DFT results

Formula; Symmetry; Case; Theory; Result
Co4GeSi3; R3, #146; Pt_Co (next to 6 Co, 1 Ge and 6 Si), substitution level 1/16; PET-OMat-S (machine-learned potential); energy of substitution 0.42 eV
Y6I5Cl; -; free-standing 2D crystal; r²SCAN; computed bandgap 0.00 eV